When orthorhombic VWN2 (space group Amm2) (uniaxial strain ε = +3% along [001]) is calculated with DFT-PBEsol, the average volume per atom is 9.5 A^3/atom.

When tetragonal RbZn2Al2 (space group I4/mmm) is calculated with PET-OMat-S (machine-learned potential) (remark: doubtful: it relaxed to a cell whose proportions differ from the given one's by over 8%), the elastic stiffness coefficient c11 is 57.61 GPa, the elastic stiffness coefficient c12 is 7.10 GPa, the elastic stiffness coefficient c13 is 28.59 GPa, the elastic stiffness coefficient c33 is 43.89 GPa and the elastic stiffness coefficient c44 is -3.79 GPa.

We ran MACE-MPA-0 (machine-learned potential) on triclinic TaNb3P4 (space group P1) (P1 ordering, 38% unlike pairs) and found that its average volume per atom is 15.5 A^3/atom.

We ran DFT-PBEsol on rhombohedral Sn4S7Se (space group R3m) and found that its average volume per atom is 23.5 A^3/atom.